First-principles data

* gas-phase (CF₃)₂CHOH fragmenting into CF₃CH(CF₂)OH and atomic fluorine, parent molecule: hexafluoroisopropanol: B2GP-PLYP-D3(BJ)//ωB97X-D3(BJ) (remark: not checked against measurements) 0 K bond dissociation energy 5.21 eV
* bare C54-TiSi2(001), HfCl4 adsorbed on a full inhibitor layer of 3-hexyne (bound by hexyne → C6H9* + H*; 2.6 per nm²), less one molecule per cell,, 1.57 nm² cell, gas at 10 Pa: transition-state theory on optB88-vdW//r²SCAN+rVV10 (remark: not checked against measurements; the slab has a lower form; with estimated vibrations) log10(equilibrium coverage) of the molecularly adsorbed species at 250 °C, as a fraction of sites and with reactions neglected 0.0
* the aqueous equilibrium [Ba(H2O)9]²⁺ + NH3 ⇌ [Ba(NH3)(H2O)8]²⁺ + H2O: PBE0-D3(BJ)/SMD//B3LYP-D4 with no outer waters (remark: the same calculation in ωB97M-V/SMD missed its lab check; the method's mean absolute error on like measurements is 8.8 log units) common logarithm of the equilibrium binding constant at 25 °C -0.7
* atomic N adsorbed on α-cristobalite SiO2(101) with 4.9 F per nm², adsorbate loading of 0.61 per nm²: r²SCAN+rVV10 (remark: at best metastable, as a reacted form is lower in r2SCAN+rVV10; a bond of the surface opens) surface deformation energy 4.26 eV, interaction energy (E_int) of the distorted fragments, adsorbate and surface -4.46 eV, adsorption energy contribution from nonlocal vdW correlation -0.10 eV, ZPE change on adsorption 0.11 eV, highest harmonic vibrational frequency of the adsorbate 1075 cm^-1
* InGaZnO₄ in the amorphous phase, H atom (of a hydroxyl; nearest O at 0.973 and 2.30 Å; its O has Ga at 1.88 Å (which has 4 O), Zn at 2.10 Å (5 O), Zn at 2.23 Å (5 O)) at interstitial H (charge +1; as a hydroxyl; nearest metals Ga at 2.4 Å, Zn at 2.5 Å, Zn at 2.7 Å, Zn at 2.8 Å and Ga at 2.9 Å): LAK on r²SCAN geometries (remark: such values missed their lab check, which had only other elements; a learned potential made the glass; includes a lasting rearrangement of the glass) nuclear quadrupole coupling constant C_Q of ²H 0.274 MHz, asymmetry parameter of the nuclear quadrupole interaction 0.05
* cluster of 4 Mo atoms on the clean β-Mo₂N(001) surface, most stable isomer lying flat on the surface: PBEsol shortest intracluster Mo–Mo distance 2.39 Å, shortest bond length to surface N 2.08 Å, Bader charge transfer from the cluster to the support (positive when the cluster loses electrons) 0.43 e, cluster net spin magnetic moment from Hirshfeld analysis 0.0 Bohr magnetons, E_adh, frozen free-cluster reference (positive = bound) 12.04 eV
* amorphous Si₃N₄ with surface densities of 4.3 NH₂ and 4.3 NH per nm², HfCl4 adsorbed on a full inhibitor layer of dichlorodimethylsilane (bound by SiMe2Cl2 + H* → SiC2H6Cl* + HCl; 2.6 per nm²), cell footprint 1.16 nm², gas pressure set to 10 Pa: transition-state theory on ωB97M-V//r²SCAN+rVV10 (remark: not checked against measurements; one patch of a glass that a learned potential made; the slab has a lower form; with estimated vibrations) log10(equilibrium coverage) of the molecularly adsorbed species at 250 °C, as a fraction of sites and with reactions neglected -7.7
* third intermediate in the aqueous cleavage of the Si-O bond of Si(OSiH3)F2-OSiH3 (a cluster model of SiO2) by H2PO4⁻, 3 further explicit waters, etchant at 1 mol/L, associative path; at this point: adduct: B3LYP-D4/C-PCM Si-O bond distance (bond to the leaving group) 1.876 Å
* (100) surface of Si₀.₅Ge₀.₅ in the 2×1 reconstruction with one H at each end of every dimer, etch step (*Si)2SiF2 + HF(g) + H2O(g) → (*Si)SiF3 + *SiH + H2O(g) (HF breaking the Si-Si back bond, with H2O as the proton's relay; once the site has reacted with 1 HF), silicon atom with starting bonds of 1.60 and 1.61 Å to fluorine and 2.34 and 2.35 Å to silicon, losing the 2.35 Å bond, 1.22 nm² simulation cell: HSE06-D3(BJ)//r²SCAN+rVV10 with a ωB97M-V cluster correction (remark: not checked against measurements; one random arrangement of the alloy) combined adsorption energy E_ads of both molecules in the pre-reaction complex (negative if favourable) -0.75 eV, ΣE(isolated products) − ΣE(isolated reactants) -1.32 eV, relative energy of the adsorbed product state (separated reactants = 0) -1.44 eV, desorption energy of the gas-phase product 0.12 eV
* 4H-SiC in P6₃mc, Ga_{Si}-V_{C}, on a hexagonal Si lattice site and a quasi-cubic C lattice site, total spin moment 0 μB in the +1 charge state and 1 μB in the 0 charge state: HSE06 (remark: such barriers missed their lab check, and real ones can be far lower) ΔEb for e⁻ capture (Marcus), initial charge state +1 0.16 eV, classical hole-capture energy barrier from the crossing of the configuration-coordinate curves, initial charge 0 1.48 eV, Eb (Marcus), hole capture, q = 0 1.32 eV
* orthorhombic ordered Hf₀.₅Zr₀.₅O₂ in Cmmm, Er_{Hf}, under the most favourable growth conditions for the dopant, Δμ_Er = -8.1 eV and Δμ_Hf = -9.21 eV relative to the elemental phases: r²SCAN with HSE06 band edges + a polaron self-interaction correction (remark: the host itself is unstable; the chemical potentials are unsure; the guest's 4f shell is frozen; not checked against measurements) E_form at the VBM (q = 0) 1.92 eV
* dissociation of gaseous Mo(CO)₂(PF₃)⁻ into Mo(CO)(PF₃)⁻ and CO: ωB97M-V//ωB97X-D3(BJ) (remark: not checked against measurements) reaction energy for dissociation at 0 K 2.36 eV